First-principles data

crystal	space group	system	experimental value	method	remark	formation energy from the elements [eV atom⁻¹]
TiRu7	Fm-3m, no. 225	-	-	r²SCAN-L	doubtful: it includes the strain energy of another functional's geometry	-0.07
Ba4CuAuBi2	P4/mmm, no. 123	-	-	GGA-PBEsol	-	-0.66
Mg4BC	P-3m1, no. 164	ordered, space group P-3m1, 0% unlike pairs	-	TM	-	0.26
C6H6N2O2Te	P-1, no. 2	-	-	HSE06+D3(BJ)	doubtful: it includes the strain energy of another functional's geometry	-0.09
Li2ZnGeSe4	Pmn2_1, no. 31	-	-	r²SCAN	-	-0.91
MoMnIr6	P-6m2, no. 187	-	-	MACE-MPA-0 (machine-learned potential)	not the ground state	-0.23
Ba2SrWSe6	C2/m	-	-	GGA-PBEsol	-	-1.18
SnMoS2Se2	C2/m, no. 12	-	-	HSE	doubtful: it includes the strain energy of another functional's geometry	-0.32
Sn3TeSe5	R3, no. 146	-	-	r²SCAN-L	doubtful: it includes the strain energy of another functional's geometry	-0.35
Na2InAlS4	I-4	-	-	PET-OMat-S (machine-learned potential)	-	-1.06
Ca4Ir4Si3Ge	R3, no. 146	-	-	MACE-MPA-0 (machine-learned potential)	-	-0.74
zinc(II) selenide (ZnSe)	R-3m, no. 166	-	ZnSe (F-43m): formation enthalpy = -159.1 kJ/mol (298 K)	r²SCAN	doubtful: it includes the strain energy of another functional's geometry	-0.70
Hf2Sn	P6_3/mmc, no. 194	-	-	GGA-PBEsol	-	-0.36
RuCo5Cu2	P-6m2, no. 187	-	-	r²SCAN	doubtful: it includes the strain energy of another functional's geometry	0.14
chalcopyrite AgGaS2	I-42d	-	formation enthalpy = -0.7846 eV/atom (298 K, EMF)	SCAN	-	-0.62
Mg2Cu	P4/mmm, no. 123	-	Mg2Cu (Fddd): formation enthalpy = -28.8 kJ/mol (298 K)	RPA@r²SCAN	-	0.05
Au2HgGeTe2S2	C2, no. 5	-	-	GGA-PBEsol	-	-0.03
CsK5P2	P3m1, no. 156	-	-	r²SCAN-L	-	-0.30
K2Li4UO6	P-3m1, no. 164	-	-	MACE-MPA-0 (machine-learned potential)	-	-2.28
Ta3V2Mo4	P-3m1	-	-	optPBE-vdW	doubtful: it includes the strain energy of another functional's geometry	-0.10
tritin tetraoxide (Sn3O4)	Pbam, no. 55	-	-	MACE-MPA-0 (machine-learned potential)	-	-1.54
VCd3	Pm-3m, no. 221	-	-	HSE	doubtful: it includes the strain energy of another functional's geometry	0.05
PbMg3SeTe3	Pmm2, no. 25	-	-	HSE	-	-0.88
BaScB2O6	R-3, no. 148	-	-	r²SCAN	-	-2.95
TaAgGa2	P4/mmm, no. 123	-	-	AM05	-	-0.10
Cs3Na3P2	P3m1, no. 156	-	-	MACE-MPA-0 (machine-learned potential)	-	-0.24
MoPt2Se5Te	Cm	-	-	rev-vdW-DF2	-	-0.28
ScTiFe2C	P4/mmm, no. 123	-	-	OFR2	-	-0.10
Sc5Ag4Cd	P4/mmm, no. 123	-	-	optB86b-vdW	-	-0.30
PdNi3Au3In3	P3m1, no. 156	-	-	r²SCAN	-	-0.15
Ti2Nb2Cu3	P3m1	-	-	GGA-PBEsol	-	-0.05
ScPd6In2	P-62m, no. 189	-	-	GGA-PBEsol	-	-0.57